Computed values

MoCp2Cl2 adsorbed on Mo(110) was studied in rev-vdW-DF2 (remark: some starts fell apart, so it may be short-lived), where its shortest Mo_ads–Mo_surf distance equals 3.22 Å, its shortest C-Mo distance (adsorbate C, surface Mo) equals 2.22 Å, its shortest H-Mo distance (adsorbate H, surface Mo) equals 2.03 Å, its shortest Cl-Mo distance (adsorbate Cl, surface Mo) equals 2.48 Å, its maximum Mo-C bond length within the adsorbate equals 2.35 Å and its r_max(C–C), adsorbate-internal bonds equals 1.55 Å.
rock-salt ZrN in Fm-3m ((110) top surface, current along [1-10], single crystal with fully diffuse surfaces) was studied in r2SCAN + a Boltzmann size-effect model (remark: not checked against measurements; its bulk resistivity comes from a calculation that missed its lab check; the phonons aren't converged), where its ρ(295 K) of a square wire, w = h = 5 nm equals 27.3 micro-ohm cm, its ρ(295 K) of a square wire, w = h = 10 nm equals 20.4 micro-ohm cm and its ρ(295 K) of a square wire, w = h = 20 nm equals 17.1 micro-ohm cm.
Within HSE06, N on O's site next to a vacancy of O in HfO2 in Pca21 (charge 0, spin 1/2, on the O site with 3 Hf at a mean 2.10 Å and the O site with 4 Hf at a mean 2.18 Å, about C1 symmetry, nucleus: Hf with 6 O at 2.10 to 2.21 Å, with the most spin) (remark: the electron may be partly the host's own) is found to have a spin density integrated over the atom's Voronoi cell of 0.286 electrons, a N_s↑ − N_s↓ in the atom's PAW sphere of 0.007 electrons, a PAW-sphere p spin population of the atom of 0.009 electrons and a d-projected spin magnetization within the atom's PAW sphere of 0.090 electrons.
Within r2SCAN, an O atom (bonded to 1 In, 2 Ga and 1 Zn; 3.76 Å from the defect) at an O vacancy holding one H (charge -1; as H on metal; the missing O was bonded to 3 Ga; nearest metals Ga at 1.9 Å, Ga at 2.4 Å, Ga at 2.5 Å, Ga at 2.7 Å and Zn at 3.4 Å) in amorphous InGaZnO4 (cooled at 3 K/ps) (remark: not checked against measurements; a learned potential made the glass; it may ionize in a larger cell; metals trap two of the electrons, and in HSE06 such forms are almost never as stable as charge +1; without the cell's charged background, about 0.2 eV higher per unit of positive charge; with the core hole its sign may differ) is found to have an O 1s binding energy shift without final-state effects, relative to the O average in the defect-free film of 0.15 eV and a defect-induced initial-state shift in the O 1s binding energy of the same atom of -0.24 eV.
Within r2SCAN ΔSCF on r2SCAN+rVV10 geometries, a Mo atom (in Cl3MoO; bonded to O and 3 Cl, and to O of the surface) of reacted MoOCl4 (split into Cl3MoO (on O) and Cl (on Si)) on amorphous SiO2 with 4.1 F atoms/nm² (coverage 0.69 × 10¹⁴ cm⁻²) (remark: its lab check passed, but had no case like this; one small patch, and a learned potential made the glass; the surface is metastable, as it has a lower form; its calibration, in a metal, may not carry over; other products may be lower; less sure, as electrons probably drifted into a level that the hole pulls down; functionals disagree widely; less sure for a transition metal in a compound) is found to have a Mo 3d5/2 BE (vs. E_vac of the adsorbate-free surface, one-point calibration to experiment) of 239.59 eV.
Within optB88-vdW//rev-vdW-DF2, CH3C(O)NCH* + O* → CH3C(O)NC* + OH* on Ru(0001) (remark: the same calculation in rev-vdW-DF2 missed its lab check) is found to have an activation energy E_a (reference: reactants adsorbed separately) of 1.81 eV.
Within transition-state theory on r2SCAN+rVV10, the etch step (*N)SiF3 + MeOH(g) → *NH + SiF3(OCH3)(g) (MeOH breaking the last Si-N back bond; once the site has reacted with 2 HF; the site also has a dative bond) on β-Si3N4(0001) with NH2 and NH coverages of 6.0 and 6.0 nm⁻² (computational cell spanning 1.50 nm² in the surface plane) (remark: this method missed its lab check on barriers; the reference surface relaxed to a lower form) is found to have a log10 of the reaction rate per free site in s⁻¹ from the gas phase at 1 Torr and 25 °C of -5.0, a log10 of the reaction rate per free site in s⁻¹ from the gas phase at 1 Torr and 250 °C of -2.5, a log10 of the reaction rate per free site in s⁻¹ from the gas phase at 1 Torr and 600 °C of -1.1, a base-10 logarithm of the first-order rate constant in s⁻¹ for reaction of the adsorbed reactant at 25 °C of -3.5, a base-10 logarithm of the first-order rate constant in s⁻¹ for reaction of the adsorbed reactant at 250 °C of 2.6 and a base-10 logarithm of the first-order rate constant in s⁻¹ for reaction of the adsorbed reactant at 600 °C of 5.9.
Within LAK on r2SCAN geometries, InP (F-43m) with Ge replacing 3.12% of the P atoms (6.1×10²⁰ cm⁻³) (periodically repeated neutral impurity, at the pure host's r2SCAN+rVV10 lattice constants, SOC not included) (remark: not checked against measurements) is found to have an ε_v − ε_F for the undoped host with a jellium background at matched hole concentration of 0.165 eV.
Within HSE06 on r2SCAN geometries, an In atom (bonded to 5 O; 3.45 Å from the defect) at interstitial H (charge -1; as H on metal; nearest metals In at 1.8 Å, Ga at 2.0 Å, Ga at 2.6 Å, Zn at 2.8 Å and In at 3.4 Å) in a-InGaZnO (In:Ga:Zn = 5:1:3) (remark: such values missed their lab check, which had only other elements; a learned potential made the glass; usually not the lowest form at this charge; the sign means little, as η is near 1) is found to have a ¹¹⁵In nuclear quadrupole coupling constant (C_Q) of -157 MHz.
The reaction C2H5O* → C2H4O + H* at a full inhibitor layer of ethanol (bound by EtOH + OH* → C2H5O* + H2O; 3.4 per nm²) on amorphous WO3 with an OH density of 4.1 nm⁻², as a model of native W oxide (cell footprint 1.46 nm²) was studied in r2SCAN+rVV10 (remark: may be too low, as electrons probably enter the slab's coarsely sampled conduction band; one patch of a glass that a learned potential made), where its transition-state Bader charge of the reacting W atom equals 3.11 e, its transition-state Bader charge of the reacting C atom equals 0.47 e and its transition-state Bader charge of the reacting H atom equals 0.44 e.
Intact adsorbed RuO4 on amorphous Al2O3 with 7.2 OH per nm² (coverage 0.90 per nm²) was studied in r2SCAN on r2SCAN+rVV10 geometries (remark: one small patch, and a learned potential made the glass; the surface is metastable, as it has a lower form), where its change in the vacuum energy level from the adsorbate-free to the adsorbate-covered surface equals 0.02 eV.
Within r2SCAN, Zn/Ti co-substituted GaN in the layered hexagonal phase, kept flat, with cation-site fractions of 4.17% and 4.17%, respectively (0 GPa, Ga44Zn2Ti2N48 quasirandom supercell, single configuration) (remark: not checked against measurements) is found to have a cell parameter a of 3.310 Å and a cell length c of 4.734 Å.
Within HSE06-D3(BJ)//r2SCAN+rVV10, an inhibitor layer of acetic acid (bound by AcOH + OH* → C2H3O2* + H2O) on hydroxylated m-ZrO2(-111), bridging OH coverage 4.5 nm⁻² (cell footprint 1.33 nm²) (remark: r2SCAN+rVV10 missed its lab check on layers' densities and losses) is found to have a θ_sat, until sites run out or further molecules gain over 1.0 eV less than the first of 4.5 molecules per nm².
Within B2GP-PLYP-D3(BJ)//ωB97X-D3(BJ), the electron-induced heterolytic cleavage ZrF2Cl → ZrFCl⁺ + F⁻ in the gas phase (remark: not checked against measurements) is found to have a thermochemical onset at 0 K of 10.76 eV.
Interstitial B paired with Al substituting for Cu in copper (Cu) in Fm-3m, #225 (108-site supercell, pair separation 3.17 Å, 3 common host neighbors, B coordinated by 6 Cu) was studied in r2SCAN (remark: not checked against measurements; the lone B has another site of nearly the same energy; may not be converged with the k-mesh), where its E_b (positive if bound) equals -0.012 eV.
Within RPBE//rev-vdW-DF2, the dissociation of adsorbed CH3C into adsorbed CH2C and H on the Al/Co-terminated CoAl(110) surface is found to have a reaction barrier measured from the adsorbed reactant of 0.83 eV.
Within PBEsol+SOC + Landauer transport, fcc Ir Σ5 (210)[001] symmetric tilt grain boundary with Si segregant (taking the place of iridium atoms, 1.21 solute atoms per square nanometre) (remark: the same calculation in r2SCAN missed its lab check on pure metals' clean boundaries; may not be converged) is found to have an impurity-induced excess boundary resistance (resistance × area) of 0.102 fΩ m², an AR of 0.598 fΩ m², a ⟨R⟩, average electron reflection probability of 53.9 % and a specific Landauer conductance (per unit area) of 0.9013 ×10¹⁵ S/m².
substitutional Ru on the Ti site in amorphous TiN (mean value over the sites sampled) was studied in RPBE on r2SCAN geometries (remark: not checked against measurements; a learned potential made the glass; only 2 sites gave a value; sites were chosen for an easy hop of the host's atom), where its impurity–vacancy binding energy with a neighboring V_Ti (positive values mean attraction) equals -0.05 eV.
The silicon recoil atom in elemental silicon (Si) in Fd-3m, #227 (E_PKA = 20.6 eV, one run, T = 0 K, 144 atoms, CN = 4 (Si), initial velocity along [0.78 0.26 1], 25° off the PKA→bonded neighbor vector, impact parameter b = 0.9 Å to Si 3.7 Å ahead) was studied in r2SCAN molecular dynamics, where its ΔE_pot at 37.51 fs (relative to the pristine crystal) equals 10.33 eV, its ΔE_pot at 55.03 fs (relative to the pristine crystal) equals 14.62 eV and its ΔE_pot at 81.7 fs (relative to the pristine crystal) equals 17.11 eV.
Si–O bond scission by HF(aq) at SiF2-O in the SiF2O(SiH2O) ring model of strained SiO2 (with 3 extra explicit water molecules and 1 M etchant, via an associative route) was studied in PBE0-D3(BJ)/SMD//B3LYP-D4 (remark: this method missed its lab check; no saddle was found, so a constrained structure stands in for it), where its first transition-state Gibbs energy referenced to infinitely separated reactants (silicon–oxygen bond formation and 2 hydrogen transfers, 25 °C) equals 32.4 kJ/mol.
Within LDA, monoclinic (P21/c) Hf0.5Zr0.5O2 with Al on 3.12% of the cation sites and Ta on 3.12% of the cation sites (stress-free, one quasi-random Hf15Zr15AlTaO64 cell) (remark: not checked against measurements) is found to have an energy above the polar orthorhombic phase (Pca2_1) of -46.3 meV per formula unit.